DFT results

PtTa2S6 (space group C2/m, No. 12) by rev-vdW-DF2 -> density 7.14 g/cm³, energy above competing phases -23 meV/atom, states at Fermi level 0.13 per eV per atom
Hg3O2I (space group P-1, No. 2) by r²SCAN+D4 -> density 9.21 g/cm³
CaPbF6 (space group R-3) by DFT (PBE) -> density 3.81 g/cm³, energy above competing phases -73 meV/atom, cohesive energy 4.16 eV/atom
K3BiSe3 (space group R3m, No. 160) by DFT (PBE) -> density 3.33 g/cm³, cohesive energy 2.75 eV/atom
YCo2Si2 (space group I4/mmm, No. 139) by DFT (PBE) -> density 5.95 g/cm³, energy above competing phases -84 meV/atom, cohesive energy 5.50 eV/atom, states at Fermi level 0.55 per eV per atom
Cs2AgPS4 (space group P21/m) by r²SCAN+rVV10 -> density 3.65 g/cm³, cohesive energy 3.49 eV/atom
Mn2FeOF5 (space group Pca21, No. 29) by r²SCAN+U -> density 4.23 g/cm³
SrBiMnFeO6 (space group R3, No. 146) by r²SCAN+U -> density 7.15 g/cm³, energy above competing phases 8 meV/atom
BaHg2Bi2 (space group P4/nmm, No. 129) by r2SCAN meta-GGA -> density 9.47 g/cm³, energy above competing phases 80 meV/atom, cohesive energy 1.91 eV/atom, states at Fermi level 0.43 per eV per atom
RbAg3S2 (space group C2/m, No. 12) by r2SCAN meta-GGA -> density 5.64 g/cm³, energy above competing phases 9 meV/atom, cohesive energy 3.04 eV/atom
chalcopyrite zinc tin diphosphide by r2SCAN meta-GGA -> density 4.52 g/cm³, energy above competing phases -26 meV/atom, cohesive energy 3.15 eV/atom; vs experiment: density 4.52 g/cm³ (chalcopyrite, 298 K, X-ray)
Pa8Ni6In (space group R-3) by HSE06 hybrid DFT -> density 13.13 g/cm³
tritellurium dichloride (space group P21/c, No. 14) by r²SCAN+D4 -> density 4.38 g/cm³, energy above competing phases 44 meV/atom; vs experiment: density 4.9 g/cm³ (pycnometry)
BaMgGe (space group P4/nmm, No. 129) by DFT (PBE) -> density 4.45 g/cm³, energy above competing phases -107 meV/atom, cohesive energy 2.92 eV/atom, states at Fermi level 0.10 per eV per atom; vs experiment: density 4.56 g/cm³ (anti-PbFCl type, from cell volume, X-ray)
Be3ReN4 (space group P-43m, No. 215) by r2SCAN meta-GGA -> density 6.29 g/cm³
BaSeS2 (space group P-421m, No. 113) by DFT (PBE) -> density 4.44 g/cm³, energy above competing phases 7 meV/atom, cohesive energy 3.74 eV/atom